| compound | symmetry | functional | remark | ΔE_mix vs. Fm3̄m PbS and Fm3̄m PbSe [meV atom⁻¹] |
|---|---|---|---|---|
| Pb₂SSe | P4/mmm, tetragonal | DFT (LDA) | - | 12.93 |
| Pb₄SSe₃ | Pm3̄m, cubic | DFT (LDA) | doubtful: it includes the strain energy of another functional's geometry | 9.503 |
| Pb₄S₃Se | Pm3̄m, cubic | DFT (LDA) | doubtful: it includes the strain energy of another functional's geometry | 10.29 |